Calculated properties

[HSE06] LiEuTeF [P4/nmm]: largest spin moment on one atom = 6.725 μB
[r²SCAN] Ni2Pd2Si [Cmmm], 3 + 3 superlattice: formation energy = -0.3 eV/atom
[HSE06] PbSeS [P2/m], 1/1 SL: volume = 30 Å³/atom
[r²SCAN] ordered Mg0.25Hg0.25Cd0.5Se [I-4], 1/1 SL: calculated band gap = 1.1 eV
[PBEsol] ordered Pt2AgIn0.5Ga0.5 [P4/mmm], 1/1 SL: density of states within about 0.4 eV of the Fermi level = 0.266 states/eV per atom
[PBEsol] NaAgCdSeS [P3m1], 2 + 2 superlattice: volume = 22 Å³/atom
[LDA] HgSnSe2, sheet, bilayer, parallel stacking, Se over Se (remark: doubtful): ionization potential = 4.5 eV
[r²SCAN] Y2Co4SiGe [C2/m], 2 + 2 superlattice (remark: doubtful): volume = 16 Å³/atom